Computed values

a-Ga-Zn-O (cation ratio Ga:Zn = 1:1), O atom (bonded to 1 Ga and 3 Zn at 1.81 to 2.08 Å), undefected host, quenched structure no. 2 by HSE06 on r²SCAN geometries (remark: such values missed their lab check; a learned potential made the glass) → ¹⁷O C_Q 3.20 MHz
neutral Ni atom interacting with a neutral Ta atom in vacuum, collision: head-on, energy: CM frame, electronic state: lowest found by scalar-relativistic LDA (remark: not checked against measurements; lacks spin-orbit coupling, which matters here) → turning-point distance for a collision energy of 1 eV 1.581 angstrom, turning-point distance for a collision energy of 3 eV 1.531 angstrom, turning-point distance for a collision energy of 10 eV 1.418 angstrom, turning-point distance for a collision energy of 30 eV 1.259 angstrom, turning-point distance for a collision energy of 100 eV 1.047 angstrom
boron-doped wurtzite Al₀.₆₇Sc₀.₃₃N (16.7% of cation sites), stress-free, Al₂₄Sc₁₆B₈N₄₈ SQS supercell, one configuration by r²SCAN+rVV10 → mass density 3.386 g/cm³, effective polar phonon frequency for E ⊥ c 582 1/cm, effective frequency of polar phonons polarised along c 434 1/cm
surface reaction CHCCHCHCCH* + O* ⟶ CHCCHCHCC* + OH* on the Mo(111) slab by rev-vdW-DF2 → stretched C-H bond length in the TS geometry (bond breaking) 1.41 angstrom, H–O distance in the transition state, forming bond 1.29 angstrom, imaginary frequency of the transition state (magnitude, rigid slab) 1526 1/cm, Q_ads^TS (Bader, net) -3.60 e, zero-point energy correction to the forward activation energy -0.09 eV
one Ga atom filling a monovacancy 4.6 Å beneath the W(100) surface by rev-vdW-DF2 (remark: this method missed its lab check on pure metals) → E_form(Ga_W) with respect to GaH₃(g) − 3/2 H₂(g) and solid W -0.39 eV
hydroxyl-covered monoclinic HfO₂(1̄11) with OH densities of 2.3 nm⁻² (terminal) and 2.3 nm⁻² (bridging), F atom (bonded to 3 Hf of the surface) of reacted NF3 (split into FN (on O) and 2 × F (on Hf)), adsorbate coverage of 0.76 per nm² by r²SCAN+rVV10 (remark: other products may be lower) → minimum F–Hf bond distance to the substrate 2.19 angstrom, maximum bond length r_max(F–Hf_surf) 2.42 angstrom, vertical distance above the highest heavy atom of the adsorbate-free surface -1.3 angstrom
vacancy-compensated Ga-doped Pca2₁ Hf₀.₅Zr₀.₅O₂, Ga on 18.8% of cation sites and vacancies on 4.69% of O sites, fully relaxed, one Hf₁₃Zr₁₃Ga₆O₆₁ special quasirandom structure (SQS), single-domain, x_1 along the long axis and x_3 along P, with P referenced to fluorite by DFT-LDA (remark: not checked against measurements) → 33 component of the piezoelectric stress tensor e -1.47 C/m2, 31 component of the piezoelectric stress tensor e -0.46 C/m2, 32 component of the piezoelectric stress tensor e -0.93 C/m2, 15 component of the piezoelectric stress tensor e 0.09 C/m2, 24 component of the piezoelectric stress tensor e 0.54 C/m2
the gas-phase reaction Hf(NHMe)(NMe2)3 → HfH(NMe2)3 + HN=CH2 by r²SCAN-D4//PBE0-D3(BJ) (remark: not checked against measurements) → enthalpy change of the reaction at 298 K 204.4 kJ mol⁻¹
the transition state for diffusion of C into the Pd(100) surface, 1.6 C atoms/nm², between its most stable site on the surface and that up to 2.15 Å deep by rev-vdW-DF2 → maximum host-atom displacement 0.76 angstrom, lattice distortion energy of the host 0.83 eV
Cu₂O(100) with a bridging OH density of 5.6 nm⁻², as a model of the native oxide on Cu, reaction Hf(NMe2)4 → Hf(NMe2)3* + NMe2* (Hf(NMe2)4 = tetrakis(dimethylamido)hafnium) at a full inhibitor layer of 3-hexyne (bound by hexyne + H* → C6H11*; 2.8 per nm²), less one molecule per cell,, 1.43 nm² periodic slab model by rev-vdW-DF2//r²SCAN+rVV10 (remark: not checked against measurements; a product has no bond to the surface, and might desorb) → ΔEr for forming the adsorbed products from the non-interacting reactants -0.59 eV
defect-pyrochlore polymorph of NaTaO₃, stress-free, space group Fd-3m by r²SCAN+rVV10 (remark: not checked against measurements; the defect-pyrochlore cell's phonons weren't tested) → average Na–ligand bond length 2.617 angstrom, ECN of Na 6, average Ta–ligand bond length 1.974 angstrom, ECN of Ta 6
a-In-Ga-O (cation ratio In:Ga = 3:1), H atom (neighbours Ga at 1.67 Å (which has 3 O), In at 1.97 Å (5 O); nearest O at 2.71 and 2.73 Å) at an O vacancy holding one H (charge -1; as H on metal; the missing O was bonded to 2 In and 2 Ga; nearest metals Ga at 2.0 Å, In at 2.2 Å, In at 2.4 Å, Ga at 2.5 Å and Ga at 3.3 Å) by r²SCAN (remark: such values missed their lab check, which had only other elements; a learned potential made the glass; it may ionize in a larger cell; metals trap two of the electrons, and in HSE06 such forms are almost never as stable as charge +1; includes a lasting rearrangement of the glass) → ²H quadrupole coupling constant C_Q 0.069 MHz, quadrupolar asymmetry parameter ηQ 0.27